DFT results

compound; symmetry; functional; bulk modulus [GPa]
Li9SbAs2; #71; MACE-MPA-0 (machine-learned potential); 40
Sn2SiGeO8; I-4m2; PBEsol; 197
Zr3Ti3NbN7; R3m; MACE-MPA-0 (machine-learned potential); 264
CaO4; #10; PBEsol; 45
BaAl2S4; P4/nbm; SevenNet-l3i5+D3(BJ) (machine-learned potential); 34
Ru11Rh3; #156; PBEsol; 335
AgBrCl; #8; rVV10; 26
Zr8Sn2C4SbAs; #44; MACE-MPA-0 (machine-learned potential); 158